Simulation summary

Within optB88-vdW//rev-vdW-DF2, the dissociation of adsorbed CCO into adsorbed C2 and O on CHC-precovered Rh(211) (3.7 CHC per nm²) (1.07 nm² surface supercell) (remark: not checked against measurements) is found to have a ΔE$_{rxn}$ (species adsorbed separately) of 1.23 eV.
nickel interstitial in amorphous LaAlO$_3$ (in the 0 charge state, mean over the most stable site of each cell) was studied in r²SCAN (remark: not checked against measurements; a learned potential made the glass), where its formation energy in the Ni-rich limit (bulk Ni reference) equals 1.67 eV and its solution energy relative to an isolated Ni atom equals -2.92 eV.
A nearest-neighbor B$_{N}$–N$_{B}$ pair in hexagonal boron nitride (0 charge state, lattice parameters fixed at experimental values) was studied in r²SCAN (remark: the vacancy's electrons may be shared out unevenly), where its q$_{Bader}$(B) for one atom 3.3 Å from the defect center equals 2.23 e, its q$_{Bader}$(B) for one atom 3.4 Å from the defect center equals 2.22 e and its q$_{Bader}$(B) for one atom 3.5 Å from the defect center equals 2.22 e.
Within RPBE, an Ar$_{i}$ center in cubic cobalt (Fm$\bar{3}$m, No. 225) (ferromagnetic, energetically preferred site, Ar with 4 Co neighbors) is found to have a d$_{min}$(Ar-Co) of 2.10 angstrom and a distance between the Ar atom and the closest Co site of the perfect lattice of 1.54 angstrom.